Q: What does r²SCAN+rVV10 give for Mo_4 cluster supported on a MoTe2 monolayer (remark: this method missed its lab check; reactions weren't searched for, so a lower one may exist)?
A: The energy difference E(surface bonds broken) − E(lowest intact form) is -8.82 eV.

Q: What does r²SCAN+rVV10 give for a 4-atom Mg cluster on bare C54-TiSi2(001) (remark: the thin slab distorts; the surface is metastable, as it has a lower form; this method missed its lab check; reactions weren't searched for, so a lower one may exist)?
A: The energy difference E(surface bonds broken) − E(lowest intact form) is -0.32 eV.

Task: estimate the PBEsol result for W_4/θ-TaN(0001):NH (1 ML, on the next N sites) (remark: an idealized termination; the same calculation in r2SCAN+rVV10 missed its lab check; reactions weren't searched for, so a lower one may exist).
Answer: energy difference E(surface bonds broken) − E(lowest intact form) -6.56 eV

Q: What does r²SCAN+rVV10 give for a 2-atom Co cluster on bare wurtzite ZnO(10-10) (remark: this method missed its lab check; reactions weren't searched for, so a lower one may exist)?
A: The energy difference E(surface bonds broken) − E(lowest intact form) is -0.07 eV.

Task: estimate the r²SCAN+rVV10 result for a 6-atom Fe cluster on TiN(111), with a full layer of F in the places of the next N (remark: an idealized termination; this method missed its lab check; reactions weren't searched for, so a lower one may exist).
Answer: energy difference E(surface bonds broken) − E(lowest intact form) -1.27 eV

Task: estimate the r²SCAN+rVV10 result for niobium cluster containing 5 atoms on alpha-cristobalite SiO2(101), single silanol density 4.9 per nm² (remark: this method missed its lab check; reactions weren't searched for, so a lower one may exist).
Answer: energy difference E(surface bonds broken) − E(lowest intact form) -4.13 eV

Task: estimate the r²SCAN+rVV10 result for Ag_n (n = 2) on O-precovered Mo(110) (½ ML O in threefold hollows, 2×1 periodicity) (remark: this method missed its lab check; reactions weren't searched for, so a lower one may exist).
Answer: energy difference E(surface bonds broken) − E(lowest intact form) -0.28 eV